DFT results

[r²SCAN+rVV10 with independent particles and HSE06's gap, where absorption reaches 1 per μm] ordered In0.75Al0.25P in P-43m: photon energy at which absorption reaches 1 per μm = 2.10 eV
[r²SCAN+U with independent particles and r²SCAN+U's gap, where absorption reaches 1 per μm] Cu2NiSiO5 in C2/m (remark: by direct transitions alone, 0.21 eV above the indirect gap): photon energy at which absorption reaches 1 per μm = 2.17 eV